First-principles data

When a Ga atom (neighbours O at 1.82, 1.85 and 1.87 Å; nearest metal Zn at 2.81 Å; 1.49 Å from the defect) with the most spin in its sphere at an O vacancy (charge +1; the missing O was bonded to 1 In, 1 Ga and 1 Zn; nearest metals Ga at 1.5 Å, Zn at 2.0 Å, In at 2.4 Å, Zn at 3.0 Å and In at 3.6 Å) in amorphous InGaZnO4 of low density (5.24 g/cm³) is calculated with DFT (r2SCAN) (remark: not checked against measurements; a learned potential made the glass; this method's Ga and In couplings were 30 to 70% too small in two measured radicals; the isotropic part lacks core polarization; this form is never the stable one in HSE06), the Ga-69 isotropic HFCC is 1505 MHz, the ⁶⁹Ga hyperfine tensor principal component with the smallest absolute value is 1440 MHz, the ⁶⁹Ga HFC tensor principal value of intermediate magnitude is 1443 MHz and the largest-magnitude principal value of the ⁶⁹Ga hyperfine tensor is 1633 MHz.